Computed values

crystal; symmetry; method; result
monoclinic CdZn2S3; Cc, monoclinic; r²SCAN; "electronic permittivity 5.48; ionic permittivity 3.38; refractive index 2.34; birefringence 0.014; reflectance below the gap 0.161; electronic polarisability 18.3 Å³ per formula unit"
BaSi2-type SrGe2; -; r²SCAN; "electronic permittivity 13.2; ionic permittivity 7.38; refractive index 3.64; birefringence 0.106; reflectance below the gap 0.323; electronic polarisability 15.6 Å³ per formula unit"
orthorhombic TiSn7O16; Immm, orthorhombic; r²SCAN; "electronic permittivity 4.37; ionic permittivity 11.4; refractive index 2.09; birefringence 0.127; reflectance below the gap 0.125; electronic polarisability 36.0 Å³ per formula unit"
orthorhombic PrGaO3; -; r²SCAN; "electronic permittivity 4.52; ionic permittivity 16.7; refractive index 2.13; birefringence 0.041; reflectance below the gap 0.130; electronic polarisability 7.54 Å³ per formula unit"
trigonal Mg2Ga2Se2S3; P-3m1, trigonal; HSE06; "electronic permittivity 5.47; refractive index 2.34; birefringence 0.097; reflectance below the gap 0.161; electronic polarisability 27.4 Å³ per formula unit"
monoclinic Ag2ZnIn2S5; Cm, monoclinic; r²SCAN; "electronic permittivity 6.49; ionic permittivity 3.24; refractive index 2.55; birefringence 0.029; reflectance below the gap 0.190; electronic polarisability 36.2 Å³ per formula unit"
La3AgSiSe7; P63; HSE06; "electronic permittivity 7.15; refractive index 2.67; birefringence 0.027; reflectance below the gap 0.208; electronic polarisability 50.4 Å³ per formula unit"
MgCN2; R-3m; HSE06; "electronic permittivity 3.20; refractive index 1.79; birefringence 0.509; reflectance below the gap 0.080; electronic polarisability 4.39 Å³ per formula unit"
monoclinic Ca7Mg2N6; C2/m, monoclinic; HSE06; "electronic permittivity 5.29; refractive index 2.30; birefringence 0.144; reflectance below the gap 0.155; electronic polarisability 34.2 Å³ per formula unit"
orthorhombic SrBiO2I; Cmcm, orthorhombic; HSE06; "electronic permittivity 4.34; refractive index 2.08; birefringence 0.140; reflectance below the gap 0.124; electronic polarisability 14.7 Å³ per formula unit"
monoclinic CaGa4O7; C2/c, monoclinic; r²SCAN; "electronic permittivity 3.15; ionic permittivity 6.89; refractive index 1.78; birefringence 0.043; reflectance below the gap 0.078; electronic polarisability 16.2 Å³ per formula unit"
triclinic BaFe2(P2O7)2; P-1, triclinic; HSE06; "electronic permittivity 2.88; refractive index 1.70; birefringence 0.041; reflectance below the gap 0.067; electronic polarisability 26.1 Å³ per formula unit"
tetragonal FeCrTeO6; P42nm, tetragonal; r2SCAN+U and HSE06; "electronic permittivity 4.78; ionic permittivity 8.11; refractive index 2.19; birefringence 0.161; reflectance below the gap 0.139; electronic polarisability 12.7 Å³ per formula unit"
Al7Te10; R32; HSE06; "electronic permittivity 6.88; refractive index 2.62; birefringence 0.072; reflectance below the gap 0.201; electronic polarisability 86.4 Å³ per formula unit"
M'-type GdTaO4; -; PBEsol; "electronic permittivity 4.91; ionic permittivity 12.2; refractive index 2.22; birefringence 0.123; reflectance below the gap 0.143; electronic polarisability 10.1 Å³ per formula unit"
rhombohedral MgWF6; R-3, rhombohedral; HSE06; "electronic permittivity 2.16; refractive index 1.47; birefringence 0.008; reflectance below the gap 0.036; electronic polarisability 7.11 Å³ per formula unit"